| Crystal | Space group | Method | Result |
|---|---|---|---|
| tetragonal ordered BaIn$_{0.5}$Al$_{3.5}$ | P$\bar{4}$m2 | r2SCAN | ρλ along the worst axis 90.0 ×10⁻¹⁶ Ω m² |
| monoclinic Pt$_2$FeV$_2$ | C2/m | r2SCAN | ρλ along the worst axis 14.5 ×10⁻¹⁶ Ω m²; transport spin polarization P$_t$ 8 % |
| monoclinic Zn$_2$La$_2$Ge | C2/m | r2SCAN | ρλ along the worst axis 83.3 ×10⁻¹⁶ Ω m² |
| hexagonal In$_3$Pt$_2$La$_3$ | P$\bar{6}$2m | r2SCAN | ρλ along the worst axis 31.1 ×10⁻¹⁶ Ω m² |